DFT (PBEsol) predicts that Zn2CaP2 (space group P-3m1) (-2% uniaxial strain along [0001]) has a calculated lowest direct bandgap of 0.849 eV.

DFT (PBE) predicts that Mn3Y2Ge5 (space group Ibam) has an a of 9.742 Å, a cell parameter along the b axis of 12.39 Å and a lattice parameter c of 5.636 Å.

DFT (PBE) gives rhodium aluminide (space group Pm-3m) (on the lattice of NiAl) (remark: without LO-TO splitting) a highest Γ-point phonon frequency of 347 cm^-1.

DFT (PBEsol) predicts that Al2GaAs3 (space group P3m1) (+0.8% uniaxial strain along [1-100]) (remark: doubtful) has a direction-averaged optical dielectric constant of 11.05 and an orientationally averaged refractive index in the long-wavelength limit of 3.325.

PET-MAD-S 1.6 (machine-learned potential) predicts that HfZrC2 (space group P4/mmm) has a compression modulus of 208 GPa.

DFT (PBEsol) gives Cs2AuCuO4 (space group Amm2) a calculated lowest direct bandgap of 1.017 eV.

DFT (PBE) predicts that SnMnN2 (space group C2/m) (+1.6% biaxial strain in the (010) plane) has a density of states within about 0.4 eV of the Fermi energy of 0.090 states/eV per atom, a maximum site-projected spin moment of 4.299 μ_B, an energy relative to the unstrained structure of 5.812 meV/atom and an average in-plane normal stress (+ tensile, − compressive) of 5.013 GPa.

DFT (PBE) gives AlMg (space group P2/m) (+0.5% uniaxial strain along [001]) a density of states within about 0.2 eV of the Fermi energy of 0.452 states/eV per atom.

GW (G₀W₀@PBE) gives zinc-blende tin carbide a calculated lowest direct bandgap of 1.333 eV.

revPBE predicts that Ta2Nb (space group P-3m1) (on the lattice of NbW2) (remark: doubtful) has an average band velocity magnitude at EF of 4.088 10⁵ m/s.

DFT (PBEsol) gives HgCs2GeCl6 (space group Amm2) (+0.75% uniaxial strain along [001]) an a of 10.45 Å, a cell parameter along the b axis of 7.457 Å, a lattice parameter c of 7.560 Å, a mass density of 4.240 g cm⁻³, a mean nearest-neighbour distance of 2.764 Å and a shortest Cl–X distance (X in the first shell) of 2.389 Å.

PET-OMat-S (machine-learned potential) gives NiMn2Fe2 (space group I4mm) (remark: not the ground state) an elastic stiffness coefficient c44 of 101.8 GPa.